| compound | symmetry | experiment | method | result |
|---|---|---|---|---|
| Pt$_2$CaBa$_2$ | P4/mbm | - | r²SCAN | (ρλ)_max (worst transport axis) 119 ×10⁻¹⁶ Ω m² |
| AlGa$_2$V$_8$ | C2/m | - | r²SCAN | average volume per atom 13.9 Å^3/atom |
| Cu$_2$Te$_2$Se | P$\bar{1}$ | - | r²SCAN | (ρλ)_max (worst transport axis) 148 ×10⁻¹⁶ Ω m² |
| Bi$_8$AuPd$_3$ | R$\bar{3}$ | - | r²SCAN+rVV10 | Fermi-level DOS projected onto Pd 4d orbitals (per eV per Pd atom) 0.18; Fermi-level DOS projected onto Au 5d orbitals (per eV per Au atom) 0.094; Fermi-level DOS projected onto Bi 6s orbitals (per eV per Bi atom) 0.039; Fermi-level DOS projected onto Bi 6p orbitals (per eV per Bi atom) 0.44 |
| ordered Hf$_{0.25}$Ti$_{0.75}$N | Cmmm | - | HSE | theoretical energy gap 0.00 eV |
| ScSrSb | I4/mmm | - | r²SCAN+rVV10 | density of states at the Fermi level with spin-orbit coupling 0.65 per eV per atom |
| La6PdAl2 | P-62m | - | r²SCAN | average volume per atom 30.5 Å^3/atom |
| Ta6CoRu5 | C2/m | - | r²SCAN | second-order elastic constant C$_{11}$ 386 GPa; second-order elastic constant C$_{12}$ 199 GPa; second-order elastic constant C$_{13}$ 195 GPa; second-order elastic constant C$_{22}$ 368 GPa; second-order elastic constant C$_{23}$ 191 GPa; second-order elastic constant C$_{33}$ 386 GPa |
| MnCuO$_3$F | C2/m | - | r²SCAN+U | magnetic moment at the Cu site 0.13 Bohr magnetons; magnetic moment at the Mn site 2.59 Bohr magnetons |
| ordered LaGa$_{0.8}$Al$_{0.2}$ | P4/mmm | - | r²SCAN | unscreened intraband plasma energy 3.48 eV; minimum unscreened plasma energy over polarizations 3.23 eV; lowest plasmon energy 12.45 eV; threshold photon energy ħω_ib for interband absorption 0.40 eV; plasmonic FOM (−Re ε/Im ε) at 633 nm 0.13; solar energy absorption of an opaque layer 37 % |
| IrInBr$_6$ | C2 | - | r²SCAN+rVV10 | average volume per atom 28.7 Å^3/atom |
| Al$_2$Rh$_4$La$_3$ | C2/m | - | r²SCAN | interband ε$_2$ at 3 eV 14; interband ε$_2$ at 5 eV 6.2 |
| NaLi2Sb | Fm-3m | - | r²SCAN | occupation n_5s per Sb atom 1.7; Sb 5s-band center vs. VBM (occupied states) -8.61 eV; occupation n_5p per Sb atom 4.9; Sb 5p-band center vs. VBM (occupied states) -1.74 eV |
| MnEuOTe$_2$ | C2/m | - | r²SCAN | enthalpy of formation -1.60 eV/atom |
| GaRhCa | P4/nmm | - | r²SCAN | Fermi-level DOS projected onto Ca 3d orbitals (per eV per Ca atom) 0.14; Fermi-level DOS projected onto Rh 4d orbitals (per eV per Rh atom) 0.16; Fermi-level DOS projected onto Ga 4s orbitals (per eV per Ga atom) 0.017; Fermi-level DOS projected onto Ga 4p orbitals (per eV per Ga atom) 0.36 |
| CrI3 | R-3 | CrI3 (phase not stated): density 5.32 g/cm³ (298 K) | r²SCAN+U+rVV10 | elastic shear modulus 11.2 GPa; modulus of elasticity 27.6 GPa; Poisson's ratio 0.24; mass per unit volume 5.23 g/cm³; bulk modulus −V(∂P/∂V) 16.1 GPa; elastic anisotropy (universal index) 1.8 |